First-principles data

Q: What does PBE0@PBE give for SiGeO4 in P63mc, No. 186?
A: The calculated lowest direct bandgap is 6.723 eV.

Task: estimate the PBE0@PBE result for La2YLuO6 in Pm, No. 6 (under uniaxial strain of -2% in the [001] direction).
Answer: calculated lowest direct bandgap 6.794 eV

Task: estimate the GW (G₀W₀@PBE) result for thallium tantalum selenide in I-43m, No. 217.
Answer: calculated lowest direct bandgap 2.954 eV

Q: What does HSE06@PBE give for germanium nitride in P31c, No. 159 (biaxial ε∥ = +1%, (0001) plane)?
A: The calculated lowest direct bandgap is 3.521 eV.

Task: estimate the rev-vdW-DF2 result for WMoS3Se in P3m1, No. 156.
Answer: calculated lowest direct bandgap 1.068 eV

Task: estimate the DFT (LDA) result for antifluorite lithium sulfide in Fm-3m, No. 225.
Answer: calculated lowest direct bandgap 4.364 eV

Q: What does HSE06@PBE give for GaAlN2 in R3m, No. 160 (external pressure of 0.5 GPa)?
A: The calculated lowest direct bandgap is 3.811 eV.

Q: What does PBE0@PBE give for Y2Bi2Se3Te3 in Cm?
A: The calculated lowest direct bandgap is 2.053 eV.

Q: What does DFT (LDA) give for GaMgInO4 in R3m, No. 160?
A: The calculated lowest direct bandgap is 2.397 eV.

Task: estimate the HSE06@PBE result for HZO in P-4m2, No. 115 (external pressure of 5 GPa).
Answer: calculated lowest direct bandgap 6.434 eV

Task: estimate the DFT-PBEsol result for Ge3Si3N8 in R-3m, No. 166 (under uniaxial strain of +1.2% in the [0001] direction).
Answer: calculated lowest direct bandgap 2.550 eV

Task: estimate the DFT (LDA) result for MgCd4Se2Te3 in I-4m2, No. 119 (under uniaxial strain of +1.5% in the [110] direction).
Answer: calculated lowest direct bandgap 0.646 eV